First-principles data

compound  system  functional  remark  Arrhenius activation energy for molecular desorption (250 °C) [eV]  log10 of the rate constant for non-dissociative desorption in s⁻¹ at 150 °C  log10 of the rate constant for non-dissociative desorption in s⁻¹ at 250 °C  log10 of the rate constant for non-dissociative desorption in s⁻¹ at 350 °C  log10 of the rate constant for non-dissociative desorption in s⁻¹ at 450 °C
amorphous SiO2 surface with an OH density of 4.1 nm⁻²  H2O adsorbed on a full inhibitor layer of acetic acid (bound by AcOH + OH* → C2H3O2* + H2O; 3.4 per nm²), slab cell with a surface area of 1.45 nm²  transition-state theory on ωB97M-V//r2SCAN+rVV10  r2SCAN+rVV10 missed its lab check on layers' densities and losses; one patch of a glass that a learned potential made; the slab has a lower form  0.43  10.9  11.9  12.6  13.0